DFT results

Calculations on CaLiO4V (space group Cmcm, No. 63) with r2SCAN meta-GGA (remark: without LO-TO splitting) yield a highest-frequency Γ mode without LO–TO splitting of 890 cm⁻¹.